DFT results

Compound, Symmetry, Theory, DOS at EF [per eV per atom]
BiRhTe, Pmn21, r²SCAN, 0.22
Hf3NiPt2GaAl2, Amm2, r²SCAN, 0.20
Au6InSn, I4/mmm, r²SCAN, 0.31
MgHfIrGa, F-43m, r²SCAN, 0.42
Cu2Au6In, C2/m, r²SCAN, 0.26
LaNiZn2, R3m, r²SCAN, 0.73
Ni2Pt4Cu3, C2/m, r²SCAN, 0.62
Ag2PbIrCl8, P2/m, r2SCAN+rVV10, 0.52
Ag5Zn4, I4/mmm, r²SCAN, 0.24
Ta3Co5, Cmcm, r²SCAN, 0.52
Mg2MnPd4Sb, R-3m, r²SCAN, 0.29
Ca5Pd4Pt, P4/mmm, r²SCAN, 0.27
La2Ir4BiSb3, P-4m2, r²SCAN, 0.55
La2Co4GaGe3, P-4m2, r²SCAN, 0.69
Hf2FePt9, P4/mmm, r²SCAN, 0.34
Ca2Ni4Ge3As, P4mm, r²SCAN, 0.59
WPt2Au, P4/mmm, r²SCAN, 0.48
Y6Mg5Ga, Cmmm, r²SCAN, 1.01
LaIrPtGa5, Imm2, r²SCAN, 0.30
AcNpPO2, Cmcm, r²SCAN, 0.007
LiSn, P2/m, r²SCAN, 0.26
YHfZn4, Pmmm, r²SCAN, 0.64
La6MgIn5, Cmmm, r²SCAN, 0.62
Ga2Al, C2/m, r²SCAN, 0.33